First-principles data

Ru2FeAl in P4/mmm was studied in r2SCAN, where its bulk modulus K equals 230 GPa.
LiMnTe2 in Pnnm was studied in r2SCAN, where its bulk modulus K equals 33 GPa.
CoMn2O5(OH) in #31 was studied in r2SCAN, where its bulk modulus K equals 215 GPa.
BaCuInF7 in #15 was studied in r²SCAN+U, where its bulk modulus K equals 54 GPa.
BeCN2 in #9 was studied in r2SCAN, where its bulk modulus K equals 204 GPa.
FeCoP in #189 was studied in r2SCAN, where its bulk modulus K equals 200 GPa.
Sr4Sb2O9 in #14 was studied in r2SCAN, where its bulk modulus K equals 105 GPa.
Within r2SCAN, Zr2TaN3 in #194 is found to have a bulk modulus K of 291 GPa.
Within r2SCAN, BaIr2Si2 in I4/mmm is found to have a bulk modulus K of 84 GPa.
Within r²SCAN+rVV10, Ga2SnTe in I-42d is found to have a bulk modulus K of 47 GPa.
iron trialuminide in #123 was studied in r2SCAN, where its bulk modulus K equals 120 GPa.
Ni16CoFe6Si7O40 in #44 was studied in r2SCAN, where its bulk modulus K equals 205 GPa.